{"compound": "Ta2Nb4VN7", "space_group": "P-6m2", "system": "sulfur substitutional on nitrogen (S_N) (site 4 of 4), 3.57% S", "method": "r²SCAN", "unit cell dimension a [angstrom]": 2.939, "cell length c [angstrom]": 20.01, "mean distance between the dopant and its 6 nearest neighbours [angstrom]": 2.298, "volume change per atom [%]": 1.536}
{"compound": "Pt2Te", "space_group": "P6_3/mmc", "method": "HSE06", "computed band gap E_g [eV]": 0.00}
{"compound": "Zn4STe3", "space_group": "Cm", "method": "SevenNet-l3i5 (machine-learned potential)", "E_f [eV per atom]": -0.53}
{"compound": "KLiTe", "space_group": "P4/nmm", "method": "PBEsol", "stiffness matrix element C44 [GPa]": 10.59, "ν_H": 0.251, "longitudinal acoustic velocity (polycrystalline average) [km s⁻¹]": 3.382, "shear sound speed (polycrystalline) [km s⁻¹]": 1.949, "θ_D from elastic constants [K]": 209.6}
{"compound": "Ga4AlP2As3", "space_group": "Imm2", "system": "neutral As-on-Al antisite, 50-atom cell", "method": "HSE06", "average nearest-neighbor outward relaxation at the defect site [angstrom]": 0.131, "maximum host-atom displacement [angstrom]": 0.219}
{"compound": "Y3NiAl3Ge2", "space_group": "P-62m", "system": "(10-10) surface, 11.9 Å film", "method": "HSE06", "vacuum work function [eV]": 3.05}
{"compound": "MgAg2SiTe4", "space_group": "I-42m", "method": "LDA", "computed band gap E_g [eV]": 0.42}
{"compound": "Mo2CoAl9", "space_group": "P1", "system": "neutral aluminum antisite on the molybdenum site (Al_Mo) (next to 9 Al and 3 Co), 36-atom cell", "method": "r²SCAN", "average nearest-neighbor outward relaxation at the defect site [angstrom]": -0.027, "maximum host-atom displacement [angstrom]": 0.231}
{"compound": "Y2C3N6", "space_group": "C2/m", "system": "Mn substituting for Y, 1 in 6", "method": "r²SCAN", "net spin magnetisation per cell [μB]": 4, "max. atomic spin moment m_s [μB]": 3.752}
{"compound": "SrTi2Nb2O6", "space_group": "P4/mmm", "system": "neutral Ti vacancy, 44-atom cell, from the pure elements", "method": "PET-OMat-S (machine-learned potential)", "energy of formation [eV]": 3.99}
{"compound": "Hf2NbMn8Al", "space_group": "P3m1", "system": "neutral aluminum antisite on the hafnium site (Al_Hf) (next to 3 Al, 12 Mn and 1 Nb), 36-atom cell", "method": "r²SCAN", "remark": "doubtful", "average nearest-neighbor outward relaxation at the defect site [angstrom]": -0.019, "maximum host-atom displacement [angstrom]": 0.114}
{"compound": "HfMnO4", "space_group": "P2/c", "system": "neutral manganese vacancy (V_Mn), 24-atom cell", "method": "SCAN+rVV10", "remark": "not the ground state", "net spin magnetisation per cell [μB]": 7.051, "max. atomic spin moment m_s [μB]": 2.579}
{"compound": "In2CrTeO8(010) slab", "space_group": "Cmmm", "system": "3.4 Å film", "method": "MS0", "magnetic moment [μB/atom]": 0.17}
{"compound": "YPd2Zn4", "space_group": "P42/mnm", "system": "neutral Pd vacancy, 28-atom cell", "method": "PBEsol", "near-Fermi-level density of states (DOS, window half-width ≈ 0.4 eV) [states/eV per atom]": 0.393}
{"compound": "Sc4Ge2Sb", "space_group": "I-42d", "system": "bismuth substitutional on antimony (Bi_Sb), 1 in 4", "method": "r²SCAN+SOC", "near-Fermi-level density of states (DOS, window half-width ≈ 0.4 eV) [states/eV per atom]": 0.737}
{"compound": "B-Ta2O5", "space_group": "C2/c", "system": "Na substituting for Ta, 1 in 8", "method": "r²SCAN+D3(BJ)-ATM", "net spin magnetisation per cell [μB]": 4, "max. atomic spin moment m_s [μB]": 1.260}
{"compound": "Sc5GeS5", "space_group": "C2/m", "method": "PET-OMat-S (machine-learned potential)", "volume per atom [Å^3/atom]": 20.0}
{"compound": "stannite Cu2CdSiTe4", "space_group": "I-42m", "system": "zinc substitutional on copper (Zn_Cu), 1 in 8", "method": "LDA", "remark": "doubtful", "energy of substitution [eV]": -0.02}
{"compound": "Zr8Ge2C3N3", "space_group": "P-3m1", "system": "neutral carbon antisite on the nitrogen site (C_N) (site 1 of 2), 48-atom cell", "method": "r²SCAN", "average nearest-neighbor outward relaxation at the defect site [angstrom]": -0.019, "maximum host-atom displacement [angstrom]": 0.030}
{"compound": "monoclinic hafnium(IV) oxide(100) slab", "system": "15.1 Å film", "method": "mBEEF", "valence band maximum below the vacuum level [eV]": 7.73}
{"compound": "LaPdTl", "space_group": "P31m", "system": "neutral nitrogen interstitial (N_i), 27-atom cell", "method": "r²SCAN", "maximum host-atom displacement [angstrom]": 0.273}
{"compound": "FeNb2Te3S3", "space_group": "Cm", "method": "rVV10", "remark": "doubtful: the cell and its end members may not have kept one structure", "ΔE_mix vs. C2/m FeNb2S6 and C2/m FeNb2Te6 [meV per atom]": -4.533}
{"compound": "Sn4PtS5Se5", "space_group": "Cm", "system": "two-dimensional crystal, 1 layer", "method": "r²SCAN+D3(BJ)", "average nearest-neighbor distance [angstrom]": 2.552, "z_max − z_min of the atomic positions [angstrom]": 3.458, "unit cell dimension a [angstrom]": 3.716, "b-axis lattice constant [angstrom]": 31.98}
{"compound": "Ca2AuCu", "space_group": "P4/mmm", "system": "neutral calcium vacancy (V_Ca), 32-atom cell, from the pure elements", "method": "r²SCAN+SOC", "energy of formation [eV]": 2.05}